DFT results

According to r2SCAN meta-GGA, SrCa3O4 [Pm-3m] ((001) in-plane biaxial strain of +1%) has a static dielectric constant ε0 of 20.
According to WC, CoNi2MgC [P4/mmm] has a calculated band gap of 0.0 eV.
At the SG4 level, Zr6Ta3Ir2Rh [Cmmm] ((100) in-plane biaxial strain of +1.5%) shows a volume of 19 Å3/atom.
At the SevenNet-l3i5 (machine-learned potential) level, SrCa2Sb2 [P-3m1] shows a bulk modulus B0 of 33 GPa.